Simulation summary

r2SCAN run on tetragonal In3ZnAg4Sr2 [P-4m2] finished: L* value = 90, a* (CIELAB colour) = -3, CIELAB b* = 7, C*_ab = 7
r2SCAN run on tetragonal Ga2Ni3Nb [P4/mmm] finished: spectral reflectance R(λ) at 450 nm = 47 %, spectral reflectance R(λ) at 550 nm = 44 %, spectral reflectance R(λ) at 633 nm = 43 %, spectral reflectance R(λ) at 650 nm = 45 %
r2SCAN+rVV10 shifted to the HSE06 gap run on monoclinic Na4GeSe4·14H2O [C2] finished: long-wavelength refractive index = 1.76, high-frequency dielectric constant ε_∞ = 3.10, n at 589 nm = 1.81, Δn(λ → ∞) = 0.017, Δn at 589 nm = 0.018, Abbe's number = 20
r2SCAN+U run on rhombohedral UFrBr6 [R-3m] finished: formation energy = -1.6 eV/atom
r2SCAN run on Ba4LaZr3O12 [Im-3m] finished: N(E_F) = 0.23 per eV per atom
r2SCAN run on tetragonal AuRhTi2 [P4/mmm] finished: spectral reflectance R(λ) at 450 nm = 50 %, spectral reflectance R(λ) at 550 nm = 52 %, spectral reflectance R(λ) at 633 nm = 56 %, spectral reflectance R(λ) at 650 nm = 57 %
r2SCAN+rVV10 run on monoclinic Tl2(C2H2O4)(C2O4) [P21/c] finished: V_zz at the Tl nucleus = -6.87 ×10²¹ V/m², EFG asymmetry parameter η at the Tl site = 0.88, V_zz at the H nucleus = 2.00 ×10²¹ V/m², EFG asymmetry parameter η at the H site = 0.10, absolute value of the nuclear quadrupole coupling constant of hydrogen = 0.138 MHz, max. NQR freq. (H) = 0.107 MHz
r2SCAN+rVV10 run on orthorhombic ZrCs2As2 [Ibam] finished: slope of E_g versus pressure = -58.2 meV/GPa, theoretical slope of E_g versus the natural logarithm of volume = 1.24 eV, theoretical volume deformation potential of the minimum direct band gap = 1.24 eV, B = 21.3 GPa